Calculated properties

| crystal | symmetry | method | result |
|---|---|---|---|
| Y5ZnBi2 | Pnma | r²SCAN+rVV10 | nearest-neighbour bond length d(Y–Zn) 2.87 Å; nearest-neighbour bond length d(Y–Bi) 3.17 Å |
| MoTa | #11 | r2SCAN meta-GGA | orbital-resolved DOS at EF for Ta 5d (eV⁻¹ per Ta atom) 0.43; orbital-resolved DOS at EF for Mo 4d (eV⁻¹ per Mo atom) 0.40 |
| Pb2BiAuTe2S3 | Pmmn | r²SCAN+rVV10 | orbital-resolved DOS at EF for Pb 6s (eV⁻¹ per Pb atom) 0.002; orbital-resolved DOS at EF for Pb 6p (eV⁻¹ per Pb atom) 0.005; orbital-resolved DOS at EF for Bi 6s (eV⁻¹ per Bi atom) 0.001; orbital-resolved DOS at EF for Bi 6p (eV⁻¹ per Bi atom) 0.003; orbital-resolved DOS at EF for Au 5d (eV⁻¹ per Au atom) 0.080; orbital-resolved DOS at EF for Te 5s (eV⁻¹ per Te atom) 0.016 |
| ClCs2I5Th | #107 | r²SCAN+rVV10 shifted to the HSE06 gap | threshold energy for direct absorption of 1 per micrometer 3.99 eV; computed absorption onset energy minus bandgap 0.20 eV; threshold energy for direct absorption of 10 per micrometer 4.21 eV; absorption coefficient at 589 nm from direct transitions 0.00 per μm; ideal solar cell efficiency for a 0.5 μm thick absorber with direct absorption only 0.0 % |